Formula & Case & Method & Remark & Result \\
\hline
V_O–N complex near the a-Al$_2$O$_3$/a-InGaZnO$_4$ interface & 6.6 Å into the amorphous InGaZnO4 from interface 2 & DFT (r2SCAN) & one site in one model; a metastable level in HSE06; the glass itself may hold the carrier; includes a wider rearrangement of the stack; an unsure charge correction; its depth differs with its charge; the same calculation in HSE06 missed its lab check & thermodynamic transition level ε(+2/+1) relative to the valence band maximum of amorphous InGaZnO$_4$ 1.18 eV \\
cleavage of the Hf–O bond by H$_3$PO$_4$ in water for the Hf(OH)$_3$-OHf(OH)$_3$ cluster model of HfO$_2$ & 4 further explicit waters, etchant at 1 mol/L, a path on which the metal first binds the new group & PBE0-D3(BJ)/SMD//B3LYP-D4 & this method missed its lab check; in ωB97M-V/SMD it lies below a neighboring minimum, so is no barrier from that side; includes the metal's uptake of water; the metal may hold too few waters; forms with a further bridge, which can be much lower, were left out & free energy of the hydrogen-transfer transition state TS2 with respect to the isolated reactants at 25 °C -110.7 kJ mol⁻¹ \\
cubic BN (F-43m) with Ge on 1.56% of the N sites (1.3×10²¹ cm⁻³) & periodic array of neutral dopants, at the undoped r2SCAN lattice, site symmetry 3m, no spin-orbit coupling & DFT (r2SCAN) & not checked against measurements; another form is close in energy, and other methods may prefer it & theoretical centroid of the lowest majority-spin in-gap impurity band above the VBM 1.42 eV; theoretical low-energy edge of the first majority-channel impurity band in the forbidden gap, referenced to the valence band edge 1.19 eV; theoretical upper band edge of the lowest majority-channel dopant band within the bandgap, referenced to the VBM 1.75 eV; electron occupancy of the lowest spin-up (majority) impurity band in the gap 100 %; share on Ge of the lowest majority-spin impurity band in the gap 32 %; fraction on the neighbours of Ge of the lowest majority-spin impurity band in the gap 28 % \\
bare (-111)-oriented monoclinic ZrO$_2$ surface & ordered monolayer of the amine C6H7N (R-NH2 → RNH2*, R = phenyl), 2.25 molecules per nm², 1 per cell & BEEF-vdW on rev-vdW-DF2 geometries & not checked against measurements & reaction energy per molecule relative to the uncoated surface and gas-phase molecules (negative = favorable) -1.15 eV \\